Calculated properties

Crystal & Symmetry & Functional & Remark & Result \\
\hline
cubic Fe₂CoRu & F4̄3m, cubic & DFT (r2SCAN) & - & largest atomic moment 3.08 μB; magnetisation 2.14 T; size of the spin polarisation at Fermi level 34 %; lead of parallel spins over the best other order 160.7 meV per magnetic atom \\
Ga2V4O9 & P-3c1 & DFT (r2SCAN) & the magnetic order is undecided & largest atomic moment 1.46 μB; magnetisation 0.00 T \\
Mg6VMn3Fe5H30 & P1 & DFT (r2SCAN) & - & largest atomic moment 3.89 μB; magnetisation 0.00 T; lead of parallel spins over the best other order -100 meV per magnetic atom \\
monoclinic GdAg₈Cd₂AuGe₄Te₈Se₈ & C2, monoclinic & r2SCAN+rVV10 & the magnetic order is undecided & largest atomic moment 6.98 μB; magnetisation 0.09 T; lead of parallel spins over the best other order -2 meV per magnetic atom \\